DFT results

(0001) face of wurtzite-structure ZnO after hydroxylation, carrying 5.6 OH bridges per nm², Si atom (in H8NSi3; bonded to 2 H and N, and to O of the surface; Si-N 1.76 Å, Si-surface O 1.69 Å) of reacted trisilylamine (split into H8NSi3 (on O and Zn) and H (on Zn)), 0.92 nm⁻² coverage by HSE06 ΔSCF on r2SCAN+rVV10 geometries (remark: its lab check passed, but had no case like this; the slab has an unscreened polarization field; the slab's own field lowers the top's lines by roughly 0.2 eV against the substrate's; other products may be lower) → Si 2p3/2 BE (vs. E<sub>vac</sub> of the adsorbate-free surface, one-point calibration to experiment) 105.01 eV
CH<sub>3</sub>CH<sub>2</sub>OH* → CH<sub>3</sub>CHOH* + H* step on the (111) facet of Ir precovered with 1.9 hfac per nm², 1.61 nm² cell, hfac: hexafluoroacetylacetonate by harmonic transition-state theory on optB88-vdW//rev-vdW-DF2 (remark: the same calculation in rev-vdW-DF2 missed its lab check on clean surfaces' barriers; the barrier may be too high, as the path starts above the reactants' lowest state; any barrier to entering the layer is left out) → base-10 logarithm of the reaction probability per incident gas molecule at 300 °C, if not blocked by the layer -2.5
amorphous In-Ga-O with In:Ga = 3:1, O atom (bonded to 1 In and 2 Ga; 3.20 Å from the defect) at interstitial H (charge +1; as a hydroxyl; nearest metals In at 2.6 Å, In at 2.6 Å, In at 2.6 Å, In at 2.8 Å and In at 3.2 Å) by r2SCAN (remark: not checked against measurements; a learned potential made the glass; includes a lasting rearrangement of the glass; without the cell's charged background, about 0.2 eV higher per unit of positive charge; with the core hole its sign may differ) → O 1s XPS binding energy shift (initial-state approximation) referenced to the mean of all O sites in the defect-free film -0.32 eV, initial-state oxygen 1s core-electron binding energy minus that of the same atom without the defect 0.05 eV
the reaction MoCp(CO)2(NO)* + O* → Mo(cyclo[CCHCHCHCH])(CO)2(NO)* + OH* on Mo(111) by harmonic transition-state theory on RPBE//rev-vdW-DF2 (remark: an adsorbate's ring lies on the surface, and has nearly left its metal; further bonds break past the saddle) → log10 of the site-normalized forward rate constant in s⁻¹ at unit coverages, 200 °C 3.6, log10 of the site-normalized forward rate constant in s⁻¹ at unit coverages, 300 °C 5.2, log10 of the site-normalized forward rate constant in s⁻¹ at unit coverages, 400 °C 6.4
anatase TiO<sub>2</sub>(001) hydroxylated to 4.7 terminal OH groups/nm², surface Ti atom (bonded to 5 O, and to O of the adsorbate; 1.6 Å below the adsorbate-free surface's top heavy atom) beside the adsorbed product of the step O-Ti(C5Me5)(OMe)2* + H2O → O-Ti(C5Me5)(OH)(OMe)* + MeOH (earlier: Ti(C5Me5)(OMe)3 binds at O-H and loses OMe as MeOH), 0.78 nm⁻² coverage by HSE06 ΔSCF on r2SCAN+rVV10 geometries (remark: its lab check passed, but had no case like this; the real surface's full reconstruction is left out; its calibration, in a metal, may not carry over; the product may have lower forms; less sure, as electrons probably drifted into a level that the hole pulls down; less sure for a transition metal in a compound) → Ti 2p3/2 BE (vs. E<sub>vac</sub> of the adsorbate-free surface, one-point calibration to experiment) 463.90 eV
N<sub>2</sub>H<sub>4</sub> adsorbed on aminated monoclinic HfO<sub>2</sub>(001), with 3.8 bridging NH<sub>2</sub> and 3.8 bridging OH per nm², coverage 0.95 × 10¹⁴ cm⁻², molecular state by rev-vdW-DF2//r2SCAN+rVV10 (remark: not checked against measurements; the surface is metastable, as it has a lower form) → ΔE<sub>ads</sub> (negative means binding) -1.02 eV
2×2 Al adatom structure of clean AlN(0001), reaction AlCl3(g) → AlCl2* + Cl* (dissociative adsorption; AlCl2 goes to the Al adatom and Cl to the Al rest atom) at an adatom and the nearest rest atom (bare Al and bare Al), 1.00 nm² supercell by r2SCAN+rVV10 (remark: one fragment hasn't reached its own site; other bonds change too) → ZPE correction to the reaction energy, separated reactants → product 0.04 eV
bare tetragonal SrTiO3(001), TiO2-ended, etch step CCl4(g) → CCl3 (on 2 Ti) + Cl (on 1 Ti), where the CCl3 is held only through its Cl, with no bond from its C to the surface (CCl4 breaking its C-Cl bond), 1.21 nm² cell by r2SCAN+rVV10 (remark: the saddle may be that of another motion) → difference in zero-point energy between the transition state and the adsorbed state (TS minus adsorbed) -0.06 eV, ΔZPE of the transition state relative to the separated reactants -0.04 eV
cyclopentadienyl tris(dimethylamino)hafnium on the clean Ni(111) surface, coverage 1.20 × 10¹⁴ cm⁻², molecular state by vdW-DF2 (remark: the same calculation in r2SCAN+rVV10 missed its lab check; partly dissociated, with a bond stretched by over 18%) → ΔE<sub>ads</sub> (negative means binding) -0.86 eV
Fe_N in free-standing monolayer h-BN by rev-vdW-DF2 (remark: depends on the cell's size; a lower bound, as the guest's own compounds aren't counted; not checked against measurements) → formation energy at q = 0 under boron-rich conditions with body-centered cubic iron as the Fe source 5.78 eV, formation energy at q = 0 under nitrogen-rich conditions with body-centered cubic iron as the Fe source 8.33 eV
InP (indium phosphide), vacancy-C pair (v<sub>P</sub>–C<sub>P</sub>), charge +1, spin 1/2, about Cs symmetry, nucleus: In with 4 P at 2.55 to 2.60 Å, 8.4 Å from the atom with the most spin, mean of 2 alike by PBEsol on HSE06 geometries (remark: this charge is never the stable one; rough, as it's sensitive to the k-mesh; the isotropic part lacks core polarization) → ¹¹⁵In isotropic hyperfine constant 39.2 MHz, anisotropic ¹¹⁵In hyperfine interaction constant b (A∥ = a + 2b) 1.65 MHz
hydroxylated rutile SnO<sub>2</sub>(110) with 4.7 terminal and 4.7 bridging OH per nm², N atom (in C4H12N2Sn; bonded to 2 C and Sn; accepting an H bond from O) of the adsorbed product of the step O-H* + O-Sn(NMe2)3* → (O)2Sn(NMe2)2* + HNMe2 (earlier: Sn(NMe2)4 binds at O-H and loses NMe2 as HNMe2), 0.78 nm⁻² coverage by r2SCAN on r2SCAN+rVV10 geometries (remark: the product may have lower forms) → ground-state QTAIM charge of N -1.20 e, net Bader charge of the core-ionized nitrogen atom, core-hole charge included -1.17 e, number of electrons gained by the adsorbate on core-hole formation from Bader analysis, which overestimates the charge transfer 0.27
the reaction Cu(hfac)(cod)* → Cu(hfac)* + cod* on Al-terminated θ-CuAl2(001) precovered with 13.7 H per nm², 1.83 nm² cell, cod: 1,5-cyclooctadiene, hfac: hexafluoroacetylacetonate by harmonic transition-state theory on optB88-vdW//rev-vdW-DF2 (remark: the same calculation in rev-vdW-DF2 missed its lab check on clean surfaces' barriers; the barrier may be too high, as the path starts above the reactants' lowest state; the surface itself rearranges; the layer rearranges into a higher form than its reference, and a lower one may exist; may include a further rebuilding of the surface; the path may rise further; any barrier to entering the layer is left out; only an estimate, as no saddle converged; may be too fast, as any rise to the separated fragments isn't counted; further bonds break past the saddle) → base-10 logarithm of the reaction probability per incident gas molecule at 300 °C, if not blocked by the layer 0.0
amorphous multicomponent oxide with In, Ga and Zn cations in a mole ratio of 1:3:6, Ga atom (bonded to 4 O; 2.87 Å from the defect) at an O vacancy holding one H (charge +1; as H on metal; the missing O was bonded to 1 Ga and 3 Zn; nearest metals Zn at 1.7 Å, Zn at 2.1 Å, Ga at 2.7 Å, Zn at 2.7 Å and Ga at 3.5 Å) by HSE06 on r2SCAN geometries (remark: such values missed their lab check; a learned potential made the glass) → quadrupole interaction constant C_Q of the ⁷¹Ga nucleus 13.3 MHz
clean α-Al<sub>2</sub>O<sub>3</sub>(1-102) surface, ordered monolayer of the phosphonic acid C10H6F17O3P (R-PO(OH)2 → RPO3H* + H*, R = 1H,1H,2H,2H-perfluorodecyl, H* on a surface anion), 3.08 molecules/nm², 3 per cell by rev-vdW-DF2 (remark: this kind of calculation missed its lab check; protons moved, so the layer isn't quite the equation's product) → ML thickness (top atom of uncoated substrate to top atom of film, leaving out H) 13.7 angstrom
amorphous In-Zn oxide (In:Zn = 2:1), O atom (bonded to 2 In and 2 Zn at 1.89 to 2.32 Å), defect-free, quenched sample 7 by LAK on r2SCAN geometries (remark: such values missed their lab check; a learned potential made the glass) → ¹⁷O QCC (C_Q) 2.57 MHz
amorphous multicomponent oxide with In, Ga and Zn cations in a mole ratio of 3:1:2, O atom (of those within 4 Å) whose 1s level changes most at an O vacancy (charge 0) by LAK ΔSCF on r2SCAN geometries (remark: not checked against measurements; a learned potential made the glass; some sites may ionize in a larger cell; some sites include a lasting rearrangement of the glass) → average O 1s chemical shift from the mean oxygen binding energy in the defect-free film (24 sites) 0.00 eV, XPS binding-energy shift of O 1s from the oxygen average in the defect-free film (lowest value among 24 sites) -0.56 eV, highest O 1s core-level shift among 24 sites, relative to the mean O 1s binding energy of the defect-free film 0.72 eV, 1σ width of the O 1s core-level shift (CLS) distribution for 24 sites 0.37 eV, ΔE<sub>B</sub>(O 1s) averaged over the 5 sites with a first coordination shell of 3 In and 1 Zn, measured from the mean O value in the film without defects -0.31 eV, mean O 1s binding energy of the 5 sites bound to 1 In, 1 Ga and 2 Zn minus that of all O atoms in the defect-free film 0.20 eV
A-type lanthanum oxide, Y-Sr pair (Y<sub>La</sub>–Sr<sub>La</sub>), charge 0, spin 1/2, about C1 symmetry, nucleus: La with 7 O at 2.37 to 2.76 Å, 4.42 Å from the atom with the most spin by r2SCAN on HSE06 geometries (remark: a lower, rearranged state exists) → integrated spin magnetization in the atom's Voronoi volume 0.001 electrons
splitting of Al(CH<sub>3</sub>)<sub>3</sub>F* into Al(CH<sub>3</sub>)<sub>2</sub>F* + CH<sub>3</sub>* on the mixed aluminum/ruthenium-terminated RuAl(110) surface by r2SCAN+rVV10//rev-vdW-DF2 (remark: the same calculation in rev-vdW-DF2 missed its lab check; a bond is so stretched that an adsorbate may be little more than its pieces; the slab's lower magnetic state isn't used) → intrinsic activation energy of the surface step, from the adsorbed reactant 0.12 eV
Rh(100) with adsorbed SiH<sub>2</sub>Cl<sub>2</sub> by r2SCAN+rVV10//rev-vdW-DF2 (remark: the same calculation in rev-vdW-DF2 missed its lab check; some starts fell apart, so it may be short-lived) → binding energy to the surface (negative if bound) -0.87 eV, formation energy (gas-phase references: HCl, SiH<sub>4</sub>, H<sub>2</sub>) -2.53 eV
initially bare diamond(100), with symmetric dimers (2×1), after adsorbing 15.8 HF per nm², 1.01 nm² supercell by r2SCAN+rVV10 (remark: from a provisional projection; r2SCAN+rVV10's magnetism here may be an artefact) → ⟨ICOHP⟩ of intact C–C back bonds, before modification, surface C sites taking up 1 added F -12.84 eV, mean ICOHP of remaining carbon–carbon back bonds after the modification at surface C attached to 1 added F -10.31 eV
Hf on Cu's site in amorphous Cu50Zr50, mean over sites by PBEsol on r2SCAN geometries (remark: not checked against measurements; a learned potential made the glass) → substitution energy with bulk Hf and bulk Cu as reference states 1.19 eV
GaSb (gallium antimonide), missing Sb atom, charge state -1 by r2SCAN (remark: such values missed their lab check, which had only other elements; metastable, as the same atoms form a lower defect; one k-point can split like atoms by about 0.3 eV) → gallium 2p initial-state chemical shift in binding energy, referenced to the perfect lattice and averaged over the 2 atoms in the lower-valued of 2 distinct sets lying 2.1 Å from the centre of the defect 0.14 eV, initial-state ΔE<sub>B</sub>(Ga 2p) w.r.t. perfect crystal (one atom at r = 2.1 Å from defect center, higher-valued of 2 site types at this r) 0.24 eV, defect-induced change in the 2p binding energy of one gallium atom 2.2 Å from the center of the defect (initial-state model, relative to the perfect crystal) 0.06 eV, antimony 3d initial-state chemical shift in binding energy, referenced to the perfect lattice and averaged over the 2 atoms in the lower-valued of 2 distinct sets lying 4.0 Å from the centre of the defect -0.21 eV, initial-state ΔE<sub>B</sub>(Sb 3d) w.r.t. perfect crystal (avg. of 2 atoms at r = 4.0 Å from defect center, higher-valued of 2 site types at this r) -0.18 eV, antimony 3d initial-state chemical shift in binding energy, referenced to the perfect lattice and averaged over the 6 atoms in the lower-valued of 2 distinct sets lying 4.3 Å from the centre of the defect -0.28 eV
an extra Ge atom in amorphous SiO2 with one OH group to six Si, mean over cells' lowest sites by r2SCAN (remark: not checked against measurements; the glass is a bond-switching model) → (2+/0) defect level above the top of the valence band 2.17 eV